Simulation summary

1. melt-quenched amorphous InGaZnO4 (quench rate 3 K/ps), In atom (bonded to 6 O; 3.98 Å from the defect) at an O vacancy (charge +2; the missing O was bonded to 1 In, 2 Ga and 1 Zn; nearest metals In at 2.2 Å, Zn at 2.4 Å, Ga at 2.5 Å, Ga at 2.8 Å and In at 3.1 Å): LAK on r2SCAN geometries (remark: such values missed their lab check, which had only other elements; a learned potential made the glass) ¹¹⁵In NQCC (C_Q) -89 MHz